Simulation summary

compound & case & functional & remark & result \\
\hline
gaseous B(iPr)Cl2 & name: dichloro(isopropyl)borane & ωB97M-V//ωB97X-D3(BJ) & - & B 2p weight in the excess-electron MO of the relaxed anion 53 %; Cl 3p weight in the excess-electron MO of the relaxed anion 17 %; B 2s weight in the excess-electron MO of the relaxed anion 12 %; fraction of the excess-electron orbital not spanned by the occupied free-atom shells at the anion equilibrium geometry 11 %; r_rms (added-electron orbital, anion at its optimized geometry) 1.9 angstrom \\
gaseous BMe2 & name: dimethylboron & ωB97M-V//ωB97X-D3(BJ) & - & B 2p weight in the excess-electron MO of the relaxed anion 47 %; B 2s weight in the excess-electron MO of the relaxed anion 20 %; H 1s weight in the excess-electron MO of the relaxed anion 12 %; fraction of the excess-electron orbital not spanned by the occupied free-atom shells at the anion equilibrium geometry 16 %; r_rms (added-electron orbital, anion at its optimized geometry) 2.2 angstrom \\
gaseous BCl & name: boron monochloride & ωB97M-V//ωB97X-D3(BJ) & more diffuse functions might bind the anion more; the ion is at best metastable & B 2p weight in the excess-electron MO of the relaxed anion 88 %; Cl 3p weight in the excess-electron MO of the relaxed anion 8 %; r_rms (added-electron orbital, anion at its optimized geometry) 2.1 angstrom \\
gaseous BMe2I & name: iododimethylborane & ωB97M-V//ωB97X-D3(BJ) & the ion is at best metastable & B 2p weight in the excess-electron MO of the relaxed anion 53 %; H 1s weight in the excess-electron MO of the relaxed anion 13 %; B 2s weight in the excess-electron MO of the relaxed anion 10 %; I 5p weight in the excess-electron MO of the relaxed anion 8 %; fraction of the excess-electron orbital not spanned by the occupied free-atom shells at the anion equilibrium geometry 13 %; r_rms (added-electron orbital, anion at its optimized geometry) 2.1 angstrom \\
gaseous B(SiH3) & name: (silyl)boron & ωB97M-V//ωB97X-D3(BJ) & - & B 2p weight in the excess-electron MO of the relaxed anion 82 %; H 1s weight in the excess-electron MO of the relaxed anion 9 %; fraction of the excess-electron orbital not spanned by the occupied free-atom shells at the anion equilibrium geometry 5 %; r_rms (added-electron orbital, anion at its optimized geometry) 1.9 angstrom \\
gaseous BCl2(OSiMe3) & name: dichloro(trimethylsiloxy)borane & ωB97M-V//ωB97X-D3(BJ) & the ion is at best metastable & B 2p weight in the excess-electron MO of the relaxed anion 44 %; B 2s weight in the excess-electron MO of the relaxed anion 19 %; Cl 3p weight in the excess-electron MO of the relaxed anion 18 %; O 2p weight in the excess-electron MO of the relaxed anion 4 %; fraction of the excess-electron orbital not spanned by the occupied free-atom shells at the anion equilibrium geometry 8 %; r_rms (added-electron orbital, anion at its optimized geometry) 1.9 angstrom \\
gaseous BCl2I & name: dichloroiodoborane & ωB97M-V//ωB97X-D3(BJ) & - & B 2p weight in the excess-electron MO of the relaxed anion 38 %; Cl 3p weight in the excess-electron MO of the relaxed anion 18 %; B 2s weight in the excess-electron MO of the relaxed anion 18 %; I 5p weight in the excess-electron MO of the relaxed anion 12 %; fraction of the excess-electron orbital not spanned by the occupied free-atom shells at the anion equilibrium geometry 14 %; r_rms (added-electron orbital, anion at its optimized geometry) 2.0 angstrom \\